Simulation summary

Task: estimate the rev-vdW-DF2+U result for Cl replacing O (site 1 of 2) in FeBi2ScO6 (No. 146) (doped with 16.7% chlorine) (remark: not the ground state; doubtful).
Answer: calculated largest energy gap near the Fermi level 1.802 eV

Task: estimate the DFT (PBEsol) result for BiTlSeTe (No. 160).
Answer: lowest optical phonon frequency at Γ (imaginary shown as negative) 47.42 cm⁻¹

Q: What does r2SCAN meta-GGA give for ZrCo2Si2 (No. 139)?
A: The density of states within about 0.2 eV of the Fermi energy is 0.431 states/eV per atom.

Task: estimate the DFT (PBEsol) result for a (0001) surface slab of Co2Fe3 (~8 Å slab cut parallel to the {111} planes of the cubic parent structure).
Answer: density of states within about 0.2 eV of the Fermi energy 0.871 states/eV per atom, electron spin polarization in an energy window around E_F -68.26 % and maximum atom-resolved spin moment 2.616 Bohr magnetons